Simulation summary

Task: estimate the OFR2 result for Ta$_{2}$Al$_{3}$ (Cmcm, #63) (P = 10 GPa).
Answer: theoretical band gap 0.00 eV

Task: estimate the PBEsol result for Co$_{3}$Pd$_{4}$Ni (Pmm2, #25) (-1% [010] uniaxial strain).
Answer: lattice constant a 2.661 Å, lattice constant b 4.188 Å, lattice constant c 9.081 Å, density 10.85 g/cm³, mean distance to the nearest neighbour 2.560 Å and shortest distance from Pd to its first shell of neighbours 2.558 Å

Task: estimate the M06-SX result for Al$_{6}$NP$_{4}$As (P3m1, #156).
Answer: onset of strong absorption (10 per μm) 4.122 eV, reflectance at 589 nm 23.24 %, refractive index at 589 nm 2.861, extinction coefficient at 589 nm 0.047, refractive index at 193 nm 2.152 and extinction coefficient at 193 nm 2.981

Q: What does r2SCAN+SOC give for Sc4C3P (R-3m)?
A: The density of states within about 0.2 eV of the Fermi level is 0.550 states/eV per atom.